formula & symmetry & case & functional & remark & vacuum work function [eV] \\
\hline
NbRhAu & I4mm, no. 107 & (110) facet, d_slab = 11.9 Å & r²SCAN & - & 4.86 \\
InGaSeTe & - & cadmium replacing indium in a sheet, 1 out of 9 & r²SCAN & doubtful & 5.27 \\
ScNbGe & I4/mmm, no. 139 & (001) facet, d_slab = 14.8 Å & HSE & - & 2.87 \\
BaCa2Mg & P4/mmm, no. 123 & (110) facet, d_slab = 8.3 Å & r2SCAN+SOC & - & 2.48 \\
ZrPt4Pd & Cmcm, no. 63 & (010) facet, d_slab = 11.9 Å & r²SCAN & - & 4.74 \\
FePt2Ni2 & R3m, no. 160 & (11-20) facet, d_slab = 8.0 Å & r²SCAN & - & 4.68 \\
Y4PdAg2Ga & R-3m, no. 166 & (10-10) facet, d_slab = 4.3 Å & HSE & - & 3.06 \\
CaRhZn & Pnma, no. 62 & (010) facet, d_slab = 6.6 Å & GGA-PBEsol & - & 3.37 \\
Mg4PdZn2 & R-3m, no. 166 & (0001) facet, d_slab = 21.6 Å & r²SCAN & - & 3.35 \\
Pt2Ag3 & I4/mmm, no. 139 & (101) facet, d_slab = 5.5 Å & r²SCAN & - & 4.73 \\
LaPtAlSi2 & I4mm & (100) surface, 10.9 Å film & rev-vdW-DF2 & - & 3.96 \\
Ti2Pd2Ag & - & (100) film, about 15 Å thick, orientation given in the ordered crystal's axes, with nickel in place of the outermost palladium & HISS & doubtful & 3.52 \\
ScPd7As2 & I4/mmm & (100) surface, 4.0 Å film & r²SCAN & - & 4.44 \\
WReS2Se2 & Cm & sheet, 2 layers & DFT-LDA & doubtful & 4.30 \\
Hf2TaSi2 & P4/mbm, no. 127 & (100) facet, d_slab = 10.2 Å & GGA-PBEsol & - & 4.07 \\
Ag3Zn3In & P63/m & (0001) surface, 7.0 Å film & HSE & - & 4.41 \\
Y2ZrIr3 & P6_3/mmc, no. 194 & (10-10) facet, d_slab = 9.8 Å & r²SCAN & - & 3.43 \\
SrLaPt2P2 & P-3m1, no. 164 & (11-20) facet, d_slab = 4.1 Å & r²SCAN & - & 3.53 \\
ordered Pt3Ge1.5Si0.5 & Amm2, no. 38 & (010) facet, d_slab = 5.2 Å & r2SCAN+SOC & - & 5.15 \\
SrCaGa2 & - & (010) film, about 8 Å thick (on the ordered crystal's own axes) & GGA-PBEsol & - & 2.80 \\
Mg3Pd3Ga2 & Cmcm, no. 63 & (001) facet, d_slab = 19.6 Å & GGA-PBEsol & - & 4.44 \\
BaCaSb & P4/nmm, no. 129 & (100) facet, d_slab = 4.9 Å & DFT-LDA & - & 2.45 \\
CuZn2Al & - & (100) film, about 9 Å thick, orientation given in the ordered crystal's axes, with gold in place of the outermost aluminum & PBEsol+D3(BJ) & - & 4.81 \\
Mg2ScZn & P4mm, no. 99 & (110) facet, d_slab = 17.8 Å & r²SCAN & - & 3.57 \\
Si2Se & Cmcm & sheet, 1 layer & DFT-LDA & - & 4.86 \\
PdNi3 & P4/mmm, no. 123 & (110) facet, d_slab = 7.3 Å & GGA-PBEsol & - & 5.04 \\
Y5Ir2 & C2/c & (001) surface, 10.6 Å film & v2-sregTM & - & 3.28 \\
MgRuNiGa & F-43m, no. 216 & (110) facet, d_slab = 8.4 Å & r²SCAN & - & 4.21 \\
Nb2Pd & Fmmm & (100) surface, 7.2 Å film & HSE & - & 3.72 \\
Ti2NbSn & Cmcm, no. 63 & (001) facet, d_slab = 4.7 Å & r²SCAN & doubtful: the cells may differ in a second way, such as a distortion that only some of them made, so their differences needn't come from the stated change & 4.37 \\
Rb & - & (001) film, ~11 Å thick, outermost Rb replaced by Na & HSE & doubtful & 2.54 \\
CaZr4Zn5 & P4/mmm, no. 123 & (101) facet, d_slab = 9.9 Å & r²SCAN & - & 3.67 \\